Relaxed structures from a DFT study of an ordered monolayer of the phosphonic acid C11H25O3P (R-PO(OH)2 → RPO3H* + H*, R = undecyl, H* on a surface anion) on bare wurtzite ZnO(10-10)

They can include metastable forms, forms that only their symmetry keeps from distorting, and reference structures, such as a clean host or a free molecule. Many lattices were held, and may come from another functional. Learned potentials proposed many of the starting structures, and made any amorphous part.

A slab (22 C, 50 H, 30 O, 2 P and 24 Zn atoms), relaxed in rev-vdW-DF2 with the first 24 atoms held:
128
Lattice="9.677 0 0 0 5.1962 0 0 0 48" pbc="T T F"
O 1.611 1.972 1
O 4.837 1.972 1
O 8.062 1.972 1
Zn 1.607 0.163 1.344
Zn 4.833 0.163 1.344
Zn 8.059 0.163 1.344
Zn 3.224 2.578 1.815
Zn 6.45 2.578 1.815
Zn 9.676 2.578 1.815
O 3.22 4.541 1.964
O 6.446 4.541 1.964
O 9.671 4.541 1.964
O 0.003 1.941 3.765
O 3.228 1.941 3.765
O 6.454 1.941 3.765
Zn -0.001 5.179 3.878
Zn 3.225 5.179 3.878
Zn 6.45 5.179 3.878
Zn 1.616 2.556 4.675
Zn 4.841 2.556 4.675
Zn 8.067 2.556 4.675
O 1.612 4.53 4.758
O 4.838 4.53 4.758
O 8.064 4.53 4.758
O 1.631 1.943 6.595
O 4.853 1.944 6.605
O 8.052 1.938 6.579
Zn 1.637 5.158 6.641
Zn 8.022 5.156 6.643
Zn 4.848 5.151 6.671
Zn 9.67 2.52 7.548
O 9.671 4.508 7.527
Zn 3.24 2.542 7.588
Zn 6.468 2.545 7.604
O 3.223 4.535 7.635
O 6.452 4.539 7.666
O 9.65 1.906 9.431
Zn 9.64 5.137 9.358
O 3.238 1.926 9.494
O 6.513 1.927 9.485
Zn 3.263 5.141 9.534
Zn 6.403 5.153 9.587
Zn 1.592 2.467 10.42
O 1.568 4.475 10.374
O 8.089 4.467 10.438
Zn 4.867 2.536 10.451
O 4.819 4.49 10.478
Zn 8.058 2.439 10.582
H 1.23 4.729 11.308
H 8.455 4.738 11.353
H 4.636 4.738 11.835
O 5.384 1.993 12.229
O 1.427 1.991 12.294
O 8.529 2.122 12.424
O 0.036 5.064 12.376
P 0.104 1.327 12.849
O 4.395 4.935 12.881
H 2.643 1.943 13.245
P 4.727 1.19 13.347
O 3.422 1.861 13.91
H 6.717 0.612 14.483
H 1.254 3.322 14.499
C 0.309 1.367 14.642
H 6.715 3.085 14.617
H 1.118 0.639 14.831
C 5.794 1.138 14.785
H 9.076 0.942 15.099
C 0.685 2.734 15.24
C 6.103 2.531 15.352
H 9.447 3.318 15.447
H 5.284 0.504 15.534
H 5.16 3.096 15.47
H 2.623 4.423 16.213
H 2.388 1.921 16.269
C 1.536 2.584 16.504
H 7.749 4.404 16.492
H 7.751 1.856 16.586
C 6.83 2.458 16.695
C 2.078 3.911 17.031
H 0.955 2.072 17.298
C 7.196 3.829 17.261
H 1.24 4.581 17.307
H 6.201 1.912 17.426
H 6.274 4.408 17.466
H 3.87 3.106 17.939
H 4.067 0.425 17.981
H 9.043 0.446 18.245
C 3.013 3.746 18.23
H 8.936 3.118 18.321
C 8.048 3.745 18.526
C 3.53 5.074 18.782
H 2.488 3.195 19.035
H 2.669 0.52 19.054
C 8.509 5.102 19.053
H 7.629 0.531 19.3
H 7.483 3.212 19.318
H 5.314 4.285 19.726
H 5.491 1.603 19.76
H 0.78 1.671 19.97
H 0.614 4.353 20.02
C 4.447 4.919 19.995
C 9.423 4.992 20.272
C 4.942 1.057 20.553
C 0.243 1.146 20.785
H 4.072 1.694 20.804
H 3.909 4.367 20.792
H 9.053 1.788 21.033
H 8.889 4.464 21.087
H 6.708 0.276 21.538
H 6.885 2.788 21.522
H 2.181 2.916 21.715
H 2.034 0.406 21.753
C 5.839 0.917 21.783
C 1.158 1.036 22.004
C 6.335 2.259 22.323
C 1.639 2.39 22.524
H 5.287 0.381 22.581
H 5.466 2.899 22.563
H 0.626 0.501 22.816
H 0.763 3.023 22.759
H 8.111 1.495 23.335
H 3.42 1.651 23.546
C 7.229 2.119 23.554
C 2.535 2.275 23.756
H 7.59 3.098 23.907
H 2.892 3.261 24.095
H 6.684 1.642 24.386
H 1.993 1.808 24.595

A slab (22 C, 50 H, 30 O, 2 P and 24 Zn atoms), relaxed in rev-vdW-DF2 with the first 24 atoms held:
128
Lattice="9.677 0 0 0 5.1962 0 0 0 48" pbc="T T F"
O 1.611 1.972 1
O 4.837 1.972 1
O 8.062 1.972 1
Zn 1.607 0.163 1.344
Zn 4.833 0.163 1.344
Zn 8.059 0.163 1.344
Zn 3.224 2.578 1.815
Zn 6.45 2.578 1.815
Zn 9.676 2.578 1.815
O 3.22 4.541 1.964
O 6.446 4.541 1.964
O 9.671 4.541 1.964
O 0.003 1.941 3.765
O 3.228 1.941 3.765
O 6.454 1.941 3.765
Zn -0.001 5.179 3.878
Zn 3.225 5.179 3.878
Zn 6.45 5.179 3.878
Zn 1.616 2.556 4.675
Zn 4.841 2.556 4.675
Zn 8.067 2.556 4.675
O 1.612 4.53 4.758
O 4.838 4.53 4.758
O 8.064 4.53 4.758
O 1.607 1.949 6.601
O 8.065 1.939 6.588
O 4.861 1.954 6.602
Zn 1.606 5.161 6.649
Zn 4.836 5.166 6.643
Zn 8.059 5.156 6.645
Zn 6.478 2.541 7.622
Zn 9.659 2.515 7.604
Zn 3.237 2.556 7.558
O 3.217 4.546 7.603
O 6.448 4.533 7.59
O 9.672 4.511 7.606
O 6.538 1.949 9.51
O 9.649 1.904 9.498
O 3.261 1.953 9.455
Zn 9.629 5.135 9.458
Zn 3.31 5.171 9.482
Zn 6.365 5.177 9.456
Zn 1.632 2.469 10.42
Zn 4.881 2.567 10.444
O 1.624 4.492 10.402
O 8.003 4.461 10.389
O 4.834 4.523 10.453
Zn 8.1 2.433 10.742
H 7.91 4.92 11.272
H 1.602 4.965 11.279
H 5.034 4.695 11.924
O 1.68 1.418 12.129
O 9.408 3.041 12.25
O 7.399 1.077 12.271
O 5.094 2.198 12.351
O 5.318 4.916 12.919
P 5.992 1.135 12.968
P 0.673 2.146 13.059
H 8.671 0.888 13.378
H 2.215 3.812 13.594
O 9.529 1.059 13.889
C 1.552 3.186 14.224
H 7.617 3.079 14.303
C 6.281 1.401 14.726
H 0.803 3.876 14.653
H 3.089 1.8 14.887
H 6.924 0.556 15.035
C 6.943 2.735 15.11
H 5.319 1.263 15.247
H 6.164 3.51 15.206
C 2.379 2.523 15.328
H 3.823 4.116 15.387
H 1.716 1.956 16.008
C 3.127 3.619 16.092
H 8.953 4.366 16.099
H 8.541 1.842 16.24
C 7.744 2.591 16.408
H 2.396 4.397 16.391
C 8.374 3.888 16.914
H 4.652 2.416 17.075
H 7.092 2.171 17.2
H 7.58 4.611 17.183
C 3.894 3.179 17.336
H 5.234 4.868 17.266
H 0.409 2.948 17.848
H 0.847 0.23 17.886
C 4.57 4.376 18.005
H 3.202 2.691 18.052
C 9.286 3.663 18.123
H 3.797 5.129 18.258
C 0.24 4.941 18.677
H 9.119 0.469 18.931
H 8.705 3.168 18.927
H 6.164 3.31 19.019
H 6.656 0.593 19.099
C 5.379 4.053 19.259
H 2.385 1.234 19.718
H 1.909 3.966 19.655
C 6.021 0.104 19.865
C 1.111 4.691 19.909
H 4.723 3.572 20.009
H 5.229 0.838 20.11
C 1.741 0.762 20.487
H 0.947 1.5 20.708
H 0.497 4.2 20.691
H 8.113 1.586 20.899
H 7.658 4.3 20.868
C 6.863 5.031 21.111
H 3.882 2.209 21.537
H 3.348 4.951 21.534
C 2.567 0.509 21.75
C 7.494 1.104 21.683
H 6.698 1.833 21.928
H 6.234 4.547 21.885
C 3.224 1.77 22.311
H 1.919 0.059 22.528
H 2.447 2.529 22.514
H 9.149 0.13 22.676
H 9.616 2.627 22.701
C 8.357 0.861 22.922
H 4.825 0.763 23.401
C 8.984 2.143 23.465
C 4.033 1.509 23.582
H 7.74 0.386 23.708
H 8.209 2.87 23.758
H 4.516 2.427 23.953
H 9.616 1.95 24.347
H 3.388 1.119 24.387

A slab (22 C, 50 H, 30 O, 2 P and 24 Zn atoms), relaxed in rev-vdW-DF2 with the first 24 atoms held:
128
Lattice="9.677 0 0 0 5.1962 0 0 0 48" pbc="T T F"
O 1.611 1.972 1
O 4.837 1.972 1
O 8.062 1.972 1
Zn 1.607 0.163 1.344
Zn 4.833 0.163 1.344
Zn 8.059 0.163 1.344
Zn 3.224 2.578 1.815
Zn 6.45 2.578 1.815
Zn 9.676 2.578 1.815
O 3.22 4.541 1.964
O 6.446 4.541 1.964
O 9.671 4.541 1.964
O 0.003 1.941 3.765
O 3.228 1.941 3.765
O 6.454 1.941 3.765
Zn -0.001 5.179 3.878
Zn 3.225 5.179 3.878
Zn 6.45 5.179 3.878
Zn 1.616 2.556 4.675
Zn 4.841 2.556 4.675
Zn 8.067 2.556 4.675
O 1.612 4.53 4.758
O 4.838 4.53 4.758
O 8.064 4.53 4.758
O 4.838 1.948 6.599
O 8.081 1.945 6.584
O 1.624 1.962 6.616
Zn 1.601 5.174 6.644
Zn 4.829 5.164 6.635
Zn 8.073 5.162 6.643
Zn 3.245 2.543 7.619
Zn 6.469 2.519 7.596
Zn 9.669 2.545 7.61
O 0.002 4.544 7.626
O 3.215 4.539 7.602
O 6.447 4.512 7.555
Zn 3.234 5.187 9.449
Zn 6.42 5.159 9.398
Zn 9.645 0.011 9.48
O 6.515 1.917 9.46
O 3.285 1.959 9.54
O 9.652 1.973 9.501
O 4.81 4.435 10.37
O 1.622 4.503 10.44
O 8.026 4.582 10.397
Zn 1.614 2.48 10.494
Zn 4.942 2.429 10.62
Zn 8.053 2.574 10.714
H 4.862 4.945 11.265
H 1.614 5.018 11.304
H 7.86 4.951 11.338
O 6.476 2.778 12.096
O 1.682 1.34 12.157
O 4.88 0.92 12.261
O 9.361 2.871 12.253
O 7.406 0.468 12.686
P 6.22 1.443 12.864
P 0.63 2.013 13.094
H 8.649 0.659 13.489
H 2.149 3.724 13.603
O 9.553 0.926 13.949
C 1.471 3.117 14.235
H 7.661 3.261 14.332
C 6.067 1.786 14.636
H 0.706 3.821 14.603
H 5.002 1.95 14.86
H 2.938 1.722 15.041
C 6.933 2.977 15.111
H 6.361 0.857 15.154
H 6.278 3.859 15.227
C 2.253 2.511 15.402
H 3.742 4.073 15.381
H 1.554 2.023 16.106
C 3.029 3.628 16.106
H 8.42 1.905 16.247
H 8.99 4.41 16.176
C 7.675 2.704 16.422
H 2.319 4.442 16.355
C 8.37 3.951 16.97
H 4.523 2.441 17.148
H 6.971 2.312 17.183
H 7.606 4.712 17.224
H 5.153 4.896 17.242
C 3.782 3.232 17.373
H 0.342 2.941 17.948
H 0.842 0.218 17.969
C 4.481 4.441 17.997
H 3.076 2.791 18.104
H 3.721 0.019 18.224
C 9.238 3.685 18.2
C 0.219 4.948 18.758
H 9.112 0.495 19
H 8.62 3.215 18.992
H 6.06 3.384 19.041
H 6.579 0.666 19.075
C 5.283 4.141 19.261
C 5.937 0.196 19.847
H 2.357 1.231 19.785
H 1.867 3.961 19.763
H 4.618 3.683 20.02
C 1.075 4.697 20
H 5.153 0.943 20.079
C 1.713 0.772 20.562
H 0.921 1.516 20.773
H 0.45 4.225 20.783
H 8.037 1.675 20.883
H 7.562 4.388 20.864
C 6.774 5.129 21.098
H 3.848 2.241 21.584
H 3.323 4.981 21.622
C 7.417 1.197 21.668
C 2.54 0.54 21.827
H 6.627 1.932 21.918
H 6.137 4.657 21.874
C 3.193 1.813 22.366
H 1.894 0.101 22.613
H 9.068 0.208 22.648
H 2.413 2.572 22.557
H 9.552 2.702 22.698
C 8.281 0.941 22.903
H 4.803 0.836 23.471
C 8.92 2.213 23.459
C 4.006 1.579 23.64
H 7.663 0.463 23.687
H 8.151 2.941 23.765
H 4.481 2.507 23.995
H 9.554 2.002 24.334
H 3.365 1.198 24.452

A slab (11 C, 25 H, 19 O, 1 P and 16 Zn atoms), relaxed in rev-vdW-DF2 with the first 16 atoms held:
72
Lattice="6.4513 0 0 0 5.1962 0 0 0 48" pbc="T T F"
O 1.611 1.972 1
O 4.837 1.972 1
Zn 1.607 0.163 1.344
Zn 4.833 0.163 1.344
Zn 3.224 2.578 1.815
Zn 6.45 2.578 1.815
O 3.22 4.541 1.964
O 6.446 4.541 1.964
O 0.003 1.941 3.765
O 3.228 1.941 3.765
Zn 3.225 5.179 3.878
Zn 6.45 5.179 3.878
Zn 1.616 2.556 4.675
Zn 4.841 2.556 4.675
O 1.612 4.53 4.758
O 4.838 4.53 4.758
O 1.589 1.944 6.592
O 4.872 1.943 6.591
Zn 1.579 5.158 6.65
Zn 4.882 5.158 6.65
Zn 3.231 2.524 7.534
O 3.23 4.513 7.523
Zn 0.004 2.55 7.629
O 0.005 4.547 7.697
O 3.236 1.909 9.403
Zn 3.24 5.141 9.361
O 0.003 1.946 9.531
Zn 0.008 5.171 9.611
O 1.67 4.471 10.424
O 4.802 4.478 10.427
Zn 1.648 2.452 10.512
Zn 4.819 2.461 10.523
H 2.054 4.727 11.352
H 4.401 4.735 11.362
O 1.91 1.964 12.325
O 4.512 2.028 12.347
O 3.261 5.019 12.368
P 3.225 1.304 12.828
H 5.29 4.637 14.548
C 3.172 1.458 14.624
H 2.758 2.468 14.796
H 5.266 1.928 14.856
H 2.422 0.734 14.988
C 4.506 1.309 15.362
C 5.036 5.079 15.53
H 0.649 3.163 15.882
H 0.598 0.502 15.994
H 4.242 4.437 15.962
H 4.376 1.744 16.369
C 6.257 5.079 16.454
C 0.373 3.706 16.807
H 2.408 4.32 17.22
H 6.036 3.098 17.291
H 5.988 0.404 17.395
H 2.319 1.787 17.366
C 1.584 3.791 17.738
C 2.086 2.435 18.232
H 4.121 3.071 18.591
H 1.329 4.423 18.611
H 4.063 0.548 18.739
H 1.273 1.919 18.778
C 3.314 2.54 19.135
C 3.841 1.188 19.615
H 5.869 1.856 19.927
H 3.074 3.175 20.009
H 5.891 4.513 20.049
H 3.045 0.66 20.178
C 5.093 1.3 20.486
C 5.648 5.141 20.922
H 4.865 1.915 21.376
H 0.114 0.053 21.523
H 4.912 4.587 21.528

A slab (11 C, 25 H, 19 O, 1 P and 16 Zn atoms), relaxed in rev-vdW-DF2 with the first 16 atoms held:
72
Lattice="-3.2257 5.1962 0 -3.2257 -5.1962 0 0 0 48" pbc="T T F"
O -4.84 1.972 1
O -1.615 1.972 1
Zn -4.844 0.163 1.344
Zn -1.618 0.163 1.344
Zn -3.227 -2.618 1.815
Zn -3.227 2.578 1.815
O -3.231 -0.655 1.964
O -3.231 4.541 1.964
O -3.223 -3.255 3.765
O -3.223 1.941 3.765
Zn -3.227 -0.017 3.878
Zn -3.227 5.179 3.878
Zn -4.836 2.556 4.675
Zn -1.61 2.556 4.675
O -4.839 -0.666 4.758
O -1.613 -0.666 4.758
Zn -1.613 -0.029 6.64
O -4.837 1.951 6.597
O -1.624 1.953 6.595
Zn -4.837 -0.031 6.654
Zn -3.23 -2.624 7.557
O -3.221 -0.631 7.625
Zn -3.232 2.527 7.61
O -3.228 4.518 7.583
O -3.262 -3.249 9.424
Zn -0.093 -0.028 9.436
Zn -3.128 -0.039 9.524
O -3.228 1.948 9.534
O -4.855 -0.632 10.362
Zn -1.664 -2.674 10.507
O -1.587 -0.723 10.499
Zn -1.62 2.55 10.478
H -4.897 -0.172 11.248
H -1.154 -0.367 11.857
O -5.2 1.39 12.116
O -4.343 -2.824 12.331
O -0.704 -0.121 12.791
P -3.339 -3.858 12.865
H -3.764 0.212 14.515
C -3.118 -3.521 14.615
H -2.555 -2.573 14.683
H -4.142 -3.316 14.976
H -6.094 -0.41 15.151
C -4.172 0.515 15.498
C -5.7 0.573 15.464
H -3.763 1.523 15.71
H -1.733 -0.88 15.887
H -4.156 -1.462 16.364
H -2.823 -4.478 16.503
C -3.739 -0.463 16.593
C -2.239 -0.589 16.826
H -1.826 0.402 17.101
H -3.115 3.124 17.342
H -4.218 -0.158 17.544
H -2.331 -2.588 17.645
C -1.919 -1.6 17.93
C -3.659 3.445 18.25
H -3.238 4.432 18.522
H -1.359 1.982 18.795
H -2.462 -1.309 18.851
H -3.822 1.467 19.109
C -3.391 2.451 19.38
C -1.909 2.273 19.711
H -4.708 -1.95 20.024
H -2.825 -4.433 20.238
H -3.931 2.777 20.29
H -2.082 0.264 20.482
C -1.655 1.232 20.803
C -3.399 -4.14 21.133
H -2.962 -3.2 21.508
H -2.209 1.521 21.716
H -3.241 -4.914 21.901

A slab (11 C, 25 H, 19 O, 1 P and 16 Zn atoms), relaxed in rev-vdW-DF2 with the first 16 atoms held:
72
Lattice="-3.2257 5.1962 0 -3.2257 -5.1962 0 0 0 48" pbc="T T F"
O -4.84 1.972 1
O -1.615 1.972 1
Zn -4.844 0.163 1.344
Zn -1.618 0.163 1.344
Zn -3.227 -2.618 1.815
Zn -3.227 2.578 1.815
O -3.231 -0.655 1.964
O -3.231 4.541 1.964
O -3.223 -3.255 3.765
O -3.223 1.941 3.765
Zn -3.227 -0.017 3.878
Zn -3.227 5.179 3.878
Zn -4.836 2.556 4.675
Zn -1.61 2.556 4.675
O -4.839 -0.666 4.758
O -1.613 -0.666 4.758
Zn -1.616 -0.029 6.64
O -4.843 1.951 6.597
O -1.605 1.953 6.595
Zn -4.844 -0.032 6.653
Zn -3.223 -2.67 7.611
O -3.228 -0.68 7.582
Zn -3.225 2.572 7.558
O -3.234 4.565 7.625
Zn -3.143 -0.029 9.434
O -3.197 1.945 9.425
O -3.232 -3.251 9.536
Zn -0.108 -0.04 9.523
O -4.832 -0.634 10.363
O -1.649 -0.728 10.496
Zn -4.795 2.517 10.508
Zn -1.614 2.548 10.481
H -4.79 -0.171 11.247
H -2.083 -0.373 11.856
O -4.486 1.384 12.119
O -2.118 2.366 12.334
O -2.53 -0.128 12.79
P -3.121 1.33 12.867
H -5.92 0.196 14.528
C -3.338 1.661 14.619
H -3.897 2.61 14.694
H -2.312 1.861 14.976
H -3.589 -0.426 15.148
C -5.507 0.501 15.508
C -3.979 0.556 15.467
H -2.689 -3.687 15.72
H -1.495 -0.893 15.91
H -5.52 -1.474 16.381
H -3.625 0.697 16.504
C -5.936 -0.474 16.608
C -0.985 -0.6 16.847
H -1.397 0.391 17.122
H -3.337 -2.075 17.382
H -5.455 -0.167 17.557
H -4.12 2.597 17.667
C -1.3 -1.609 17.954
C -2.784 -1.754 18.286
H -3.2 -0.765 18.559
H -1.858 1.993 18.845
H -3.976 3.878 18.87
H -2.62 -3.731 19.145
C -3.047 -2.746 19.419
C -4.527 -2.919 19.759
H -4.948 -1.945 20.079
H -2.499 -2.42 20.325
H -3.616 0.782 20.292
H -1.136 0.262 20.516
C -1.554 1.231 20.846
C -3.034 1.065 21.185
H -3.461 2.006 21.57
H -0.991 1.51 21.757
H -3.194 0.286 21.949

A slab (22 C, 50 H, 46 O, 2 P and 40 Zn atoms), relaxed in rev-vdW-DF2 with the first 40 atoms held:
160
Lattice="3.2257 10.3924 0 -6.4513 5.1962 0 0 0 48" pbc="T T F"
O -1.615 1.972 1
O -4.84 7.168 1
O -1.615 7.168 1
O 1.611 7.168 1
O -1.615 12.364 1
Zn -4.844 5.359 1.344
Zn -1.618 5.359 1.344
Zn 1.607 5.359 1.344
Zn -1.618 10.555 1.344
Zn 1.607 10.555 1.344
Zn -0.001 2.578 1.815
Zn -3.227 7.774 1.815
Zn -0.001 7.774 1.815
Zn -3.227 12.97 1.815
Zn -0.001 12.97 1.815
O -3.231 4.541 1.964
O -0.005 4.541 1.964
O -3.231 9.737 1.964
O -0.005 9.737 1.964
O -3.231 14.933 1.964
O 0.003 1.941 3.765
O -3.223 7.137 3.765
O 0.003 7.137 3.765
O -3.223 12.333 3.765
O 0.003 12.333 3.765
Zn -3.227 5.179 3.878
Zn -0.001 5.179 3.878
Zn -3.227 10.376 3.878
Zn -0.001 10.376 3.878
Zn -3.227 15.572 3.878
Zn -1.61 2.556 4.675
Zn -4.836 7.752 4.675
Zn -1.61 7.752 4.675
Zn 1.616 7.752 4.675
Zn -1.61 12.948 4.675
O -4.839 4.53 4.758
O -1.613 4.53 4.758
O -4.839 9.726 4.758
O -1.613 9.726 4.758
O 1.612 9.726 4.758
O -1.631 1.944 6.585
O -4.847 7.145 6.618
O -1.616 7.133 6.576
O 1.642 7.132 6.593
Zn -1.636 10.378 6.641
Zn 1.622 10.356 6.649
O -1.63 12.355 6.594
Zn -4.862 5.152 6.663
Zn -1.613 5.152 6.651
Zn -4.83 10.342 6.659
Zn 0.009 7.744 7.521
Zn -0.038 2.525 7.579
O -0.005 4.514 7.597
O -3.228 4.554 7.602
Zn -3.203 7.739 7.565
O -3.214 9.727 7.633
O -0.015 9.73 7.566
Zn -3.22 12.954 7.622
Zn -0.015 12.958 7.572
O -3.248 14.947 7.654
O -0.016 7.156 9.393
Zn -0.012 10.38 9.405
O -0.003 12.334 9.437
O -0.074 1.907 9.516
Zn -3.334 5.113 9.508
Zn 0.067 5.187 9.471
O -3.195 7.111 9.492
Zn -3.299 10.372 9.533
O -3.196 12.339 9.519
Zn -3.181 15.497 9.601
Zn -4.857 7.857 10.131
O -1.605 4.534 10.4
Zn 1.605 7.647 10.441
O -4.861 9.701 10.44
O -1.617 9.682 10.44
O 1.551 9.674 10.431
Zn -1.666 2.511 10.527
O -4.841 4.499 10.494
Zn -1.586 7.683 10.496
Zn -1.585 12.982 10.583
H -1.577 5.005 11.276
H -1.551 10.215 11.289
H 1.314 9.9 11.407
O -1.259 6.658 12.127
O -1.302 11.793 12.116
O 1.293 7.088 12.247
O -2.092 2.228 12.38
O 0.521 10.169 12.757
P 0.052 11.634 12.892
P 0.001 6.842 13.027
H -0.03 4.513 13.272
H 0.061 8.93 13.612
H -4.126 10.546 13.902
C 0.162 5.332 13.99
O -0.235 8.036 14.033
H -4.884 8.196 14.303
C 1.536 5.13 14.643
C -0.269 12.041 14.626
H -0.65 13.078 14.628
H -0.656 5.302 14.732
H 1.74 10.041 14.792
H -1.105 11.394 14.95
H -2.582 8.894 15.134
H -1.45 2.112 15.202
C -4.752 8.893 15.155
H -3.252 6.521 15.342
H 1.67 5.852 15.471
C 0.935 11.89 15.573
C -3.404 8.623 15.824
C 1.384 10.439 15.756
H 0.884 3.461 15.866
H -3.264 13.579 15.922
H 0.504 9.823 16.031
C -3.24 7.161 16.248
H -1.087 7.193 16.445
H -6.303 5.626 16.524
H -1.903 4.768 16.576
H 0.649 12.313 16.554
H -3.297 9.279 16.71
H -4.118 6.854 16.85
C 2.479 10.229 16.798
C -3.592 13.947 16.914
C -1.964 6.886 17.046
H -1.937 11.744 17.105
H 1.95 8.167 17.161
C -1.816 5.422 17.468
H 0.346 5.407 17.52
H -0.445 3.007 17.736
H -1.577 14.187 17.668
H 2.146 10.606 17.784
H -1.954 7.526 17.949
C -2.507 13.653 17.948
H -2.663 5.142 18.126
C -2.209 12.16 18.094
C -0.496 5.128 18.183
H -0.484 9.978 18.195
H -3.134 11.632 18.4
C -0.334 3.67 18.617
H -4.625 8.857 18.597
H -0.18 12.405 18.806
H -5.36 6.445 18.864
H -2.81 14.063 18.931
H -0.41 5.782 19.071
C -1.095 11.85 19.094
C -0.766 10.36 19.195
H -1.157 3.397 19.306
C 1.01 3.388 19.292
H 0.983 8.168 19.273
H -1.679 9.802 19.486
C -5.278 7.127 19.726
H 1.26 10.615 19.902
H -1.381 12.234 20.092
H 1.121 4.053 20.169
H -4.299 6.951 20.2
C 0.355 10.047 20.187
C 0.685 8.557 20.261
H 0.392 1.643 20.45
H -0.191 7.974 20.592
H 1.508 8.354 20.964
H 0.068 10.416 21.189

A slab (22 C, 50 H, 46 O, 2 P and 40 Zn atoms), relaxed in rev-vdW-DF2 with the first 40 atoms held:
160
Lattice="-12.9026 5.1962 0 -3.2257 -5.1962 0 0 0 48" pbc="T T F"
O -8.066 -3.225 1
O -4.84 -3.225 1
O -14.517 1.971 1
O -11.291 1.972 1
O -8.066 1.972 1
Zn -14.521 0.163 1.344
Zn -11.295 0.163 1.344
Zn -8.07 0.163 1.344
Zn -4.844 0.163 1.344
Zn -1.618 0.163 1.344
Zn -6.453 -2.618 1.815
Zn -3.227 -2.618 1.815
Zn -12.904 2.578 1.815
Zn -9.678 2.578 1.815
Zn -6.453 2.578 1.815
O -12.908 -0.656 1.964
O -9.682 -0.656 1.964
O -6.457 -0.656 1.964
O -3.231 -0.656 1.964
O -12.908 4.541 1.964
O -6.449 -3.256 3.765
O -3.223 -3.256 3.765
O -12.9 1.941 3.765
O -9.674 1.941 3.765
O -6.449 1.941 3.765
Zn -12.903 -0.017 3.878
Zn -9.678 -0.017 3.878
Zn -6.452 -0.017 3.878
Zn -3.227 -0.017 3.878
Zn -12.903 5.179 3.878
Zn -8.061 -2.64 4.675
Zn -4.836 -2.64 4.675
Zn -14.513 2.556 4.675
Zn -11.287 2.556 4.675
Zn -8.061 2.556 4.675
O -11.29 -0.666 4.758
O -8.065 -0.666 4.758
O -4.839 -0.666 4.758
O -1.613 -0.666 4.758
O -11.29 4.53 4.758
O -4.825 -3.279 6.58
Zn -11.302 -0.01 6.633
Zn -8.059 -0.028 6.632
Zn -4.825 -0.035 6.646
O -8.069 1.945 6.582
O -4.838 1.947 6.595
O -14.501 1.97 6.628
O -11.279 1.966 6.593
Zn -1.599 -0.08 6.676
Zn -14.532 -0.022 6.666
Zn -6.427 -2.643 7.531
Zn -3.245 -2.683 7.601
O -9.677 -0.681 7.552
O -3.244 -0.684 7.619
O -12.893 -0.617 7.605
O -6.45 -0.648 7.612
Zn -6.465 2.535 7.558
Zn -12.862 2.565 7.613
Zn -9.671 2.602 7.561
O -12.894 4.554 7.662
O -6.402 -3.224 9.415
Zn -9.69 0.035 9.359
O -9.633 1.972 9.422
O -3.254 -3.271 9.541
Zn -13.013 -0.068 9.527
Zn -6.463 -0.033 9.477
Zn -3.128 -0.011 9.488
O -12.838 1.909 9.53
O -6.486 1.935 9.473
Zn -12.864 5.1 9.667
Zn -1.579 -2.512 10.162
Zn -8.057 -2.698 10.345
O -11.256 -0.657 10.37
O -8.105 -0.707 10.368
O -4.836 -0.668 10.459
O -1.633 -0.667 10.478
Zn -8.066 2.542 10.507
O -11.268 4.464 10.511
Zn -4.838 -2.744 10.576
Zn -11.214 2.559 10.591
H -11.192 -0.169 11.244
H -4.803 -0.197 11.33
H -8.358 -0.468 11.355
O -10.842 1.34 12.113
O -4.561 1.657 12.08
O -5.238 -3.172 12.422
O -8.428 2.209 12.356
O -8.972 -0.266 12.717
P -9.475 1.192 12.868
P -6.646 -3.091 13.028
H -7.755 -1.11 13.288
O -6.874 -1.592 13.49
H -11.236 3.8 13.556
H -3.457 -0.014 14.036
H -3.102 -4.279 14.255
C -3.558 1.006 14.45
H -5.695 1.411 14.417
H -8.914 3.549 14.523
H -13.528 0.617 14.619
C -9.724 1.546 14.623
C -11.067 3.782 14.649
H -10.642 1.021 14.941
C -9.773 3.037 14.992
H -5.932 -4.029 15.13
H -8.877 1.061 15.142
H -11.927 3.24 15.092
C -14.252 0.015 15.204
C -4.91 1.202 15.167
C -15.601 0.737 15.27
H -2.068 -2.383 15.471
H -9.969 -1.997 15.637
H -5.204 0.254 15.646
H -4.538 -2.213 15.674
H -7.483 -2.033 15.801
H -0.199 0.068 15.776
C -2.608 -3.148 16.063
H -9.62 3.111 16.085
C -8.087 -2.866 16.202
H -13.845 -0.029 16.235
C -3.955 -2.593 16.535
C -9.462 -2.311 16.57
H -11.17 -0.228 16.715
H -4.546 -3.426 16.967
H -14.884 1.865 16.958
H -6.871 2.093 17.015
H -7.558 -3.215 17.109
H -8.635 -0.397 17.093
H -3.326 -0.609 17.165
H -12.181 1.91 17.302
H -5.838 -0.693 17.447
C -9.373 -1.109 17.513
C -3.825 -1.499 17.599
C -10.7 -0.374 17.706
H -13.312 4.115 17.842
H -9.75 1.557 17.868
C -5.158 -1.088 18.226
H -11.405 -1.005 18.282
H -3.152 -1.86 18.4
C -10.552 0.991 18.381
C -11.838 1.817 18.352
H -10.892 3.763 18.414
H -8.964 -1.423 18.492
H -5.661 -1.989 18.63
H -12.64 1.271 18.886
C -12.985 4.03 18.895
H -15.298 0.813 18.992
H -4.446 0.817 18.965
C -11.691 3.216 18.952
H -6.972 0.882 19.112
C -5.014 -0.053 19.344
H -4.119 -4.403 19.438
H -10.211 0.861 19.426
H -13.786 3.472 19.416
C -3.175 -4.969 19.507
C -6.357 0.417 19.901
H -11.353 3.135 20.003
H -4.401 -0.484 20.157
H -6.934 -0.429 20.311
H -15.798 0.168 20.572
H -6.229 1.157 20.706
